First-principles data

According to PBEsol, CsErSe4 [P4/nbm] (+0.8% uniaxial strain along [001]) (remark: not the ground state) has a magnetic moment of 0.45 Bohr magnetons per atom.
According to PBE, TiVCrN3 [P3m1] has a magnetic moment of 0.40 Bohr magnetons per atom.
According to PBE+U, BaV3Mn4O12 [P1] has a magnetic moment of 1.05 Bohr magnetons per atom.
According to r²SCAN, NiCo₂Ru₃ [P3̄m1, No. 164] has a magnetic moment of 0.88 Bohr magnetons per atom.